r2SCAN+rVV10 run on Ti(10-10) (P6_3/mmc) grown on Cs2O(0001) (R-3m) finished: shortest film–substrate distance = 3.57 Å, interface dipole barrier = 2.30 eV
r2SCAN+rVV10 run on AlAs(110) (F-43m) grown on SiO2(100) (P4_12_12) finished: shortest film–substrate distance = 1.73 Å
r2SCAN+rVV10 run on Si(111) (Fd-3m) grown on MgAl2C2(0001) (P-3m1) finished: shortest film–substrate distance = 1.92 Å
r2SCAN+rVV10 run on Au(100) (Fm-3m) grown on BaSnO3(100) (Pm-3m) finished: shortest film–substrate distance = 2.60 Å, interface dipole barrier = 0.261 eV
r2SCAN+rVV10 run on Ta2AlC(0001) (P6_3/mmc) grown on GaN(0001)B (P6_3mc), lattice match 3 finished: shortest film–substrate distance = 2.32 Å, interface dipole barrier = 0.344 eV
r2SCAN+rVV10 run on ZnAl2O4(100) (Fd-3m) grown on MgAl2O4(100) (Fd-3m), lattice match 2 finished: shortest film–substrate distance = 1.91 Å
r2SCAN+rVV10 run on P3121 GeO2(10-10) on P3121 GaPO4(10-10), fit 2 finished: shortest film–substrate distance = 1.78 Å
r2SCAN+rVV10 run on Al(111) (Fm-3m) grown on ZrCl2(0001) (R3m) finished: shortest film–substrate distance = 3.55 Å, interface dipole barrier = 0.196 eV
r2SCAN+rVV10 run on Pb(110) (Fm-3m) grown on HfO2(10-1) (P2_1/c) finished: shortest film–substrate distance = 2.54 Å, interface dipole barrier = 0.140 eV
r2SCAN+rVV10 run on TaMoN(001) (P4/nmm) grown on MoS2(0001) (R3m) finished: shortest film–substrate distance = 2.64 Å, interface dipole barrier = -1.77 eV
r2SCAN+rVV10 run on Fm-3m Au(111) on R-3m B6P(0001) finished: shortest film–substrate distance = 2.12 Å, interface dipole barrier = -0.183 eV
r2SCAN+rVV10 run on Ti(0001) (P6_3/mmc) grown on InSe(0001) (P6_3/mmc) finished: shortest film–substrate distance = 2.44 Å, interface dipole barrier = -0.537 eV
r2SCAN+rVV10 run on Fm-3m NiSi2(110) on P-1 In4Sn3O12(100) finished: shortest film–substrate distance = 1.67 Å, interface dipole barrier = 0.00531 eV
r2SCAN+rVV10 run on LaRu2(100) (Fd-3m) grown on LiF(100) (Fm-3m) finished: shortest film–substrate distance = 2.67 Å, interface dipole barrier = 1.26 eV
r2SCAN+rVV10 run on Al(100) (Fm-3m) grown on FeBO3(10-14) (R-3c) finished: shortest film–substrate distance = 1.80 Å, interface dipole barrier = -1.48 eV
r2SCAN+rVV10 run on Pd3B(010) (Pnma) grown on AlN(11-20) (P6_3mc) finished: shortest film–substrate distance = 2.10 Å, interface dipole barrier = 0.0416 eV